Simulation summary

Within PET-MAD-S 1.6 (machine-learned potential), monoclinic Ga8Si3GeO4 (space group C2) (+3% biaxial strain in the (100) plane) is found to have a V/N of 17.1 A^3/atom. Hf2MoCo6Al3 (space group P4/mmm) (+2.4% biaxial strain in the (001) plane) was studied in PBEsol, where its V/N equals 13.3 A^3/atom.